Calculated properties

compound, symmetry, functional, result
monoclinic Cu3TcBr2F6, C2/m, r²SCAN, nearest-neighbour bond length d(Tc–F) 1.93 Å; nearest-neighbour bond length d(Cu–F) 1.97 Å; nearest-neighbour bond length d(Cu–Br) 2.29 Å
cubic ScRuIrAl, F-43m, r²SCAN, nearest-neighbour bond length d(Ru–Al) 2.68 Å; nearest-neighbour bond length d(Sc–Ir) 2.68 Å; nearest-neighbour bond length d(Sc–Ru) 2.68 Å